Computed values

Q: What does r2SCAN give for a Zn atom (bonded to 3 O; to 4 O without the defect; 2.37 Å from the defect) at an O vacancy (charge +2; the missing O was bonded to 1 Ga and 3 Zn; nearest metals Ga at 2.1 Å, Zn at 2.4 Å, Zn at 2.4 Å, Zn at 2.6 Å and Zn at 2.9 Å) in a-In–Ga–Zn–O with cation ratio In:Ga:Zn = 1:3:6 (remark: not checked against measurements; a learned potential made the glass; includes a lasting rearrangement of the glass; without the cell's charged background, about 0.2 eV higher per unit of positive charge; with the core hole its sign may differ)?
A: The initial-state Zn 1s core-level shift (CLS) from the mean Zn binding energy in the defect-free film is 0.78 eV and the initial-state contribution to the Zn 1s binding energy shift, referenced to the same atom with no defect present is 0.99 eV.

Task: estimate the transition-state theory on optB88-vdW//r2SCAN+rVV10 result for trichloro(cyclopentadienyl)hafnium adsorbed on a full inhibitor layer of (dimethylamino)trimethylsilane (bound by SiMe3(NMe2) + H* → SiC3H9* + C2H7N; 2.8 per nm²) on amorphous SiO2 with 4.1 OH per nm² (1.45 nm² cell) (remark: not checked against measurements; one patch of a glass that a learned potential made; the slab has a lower form; with estimated vibrations).
Answer: base-10 logarithm of the rate constant for desorption of the intact molecule in s⁻¹ at 150 °C 10.0, base-10 logarithm of the rate constant for desorption of the intact molecule in s⁻¹ at 250 °C 11.5 and base-10 logarithm of the rate constant for desorption of the intact molecule in s⁻¹ at 350 °C 12.5